When N on O's site in InGaZnO4 (space group P2/m) (Ga and Zn ordered in rows, charge +1, spin 1, on the O site with 2 Ga and 2 Zn at a mean 1.99 Å, about Cs symmetry, nucleus: Ga with 4 O at 1.87 to 2.19 Å and 1 N at 1.95 Å, 1.95 Å from the atom with the most spin) is calculated with PBEsol on HSE06 geometries (remark: this charge is never the stable one), the ⁶⁹Ga quadrupole coupling constant is 11.8 MHz and the net spin within the atom's Voronoi cell is -0.005 electrons.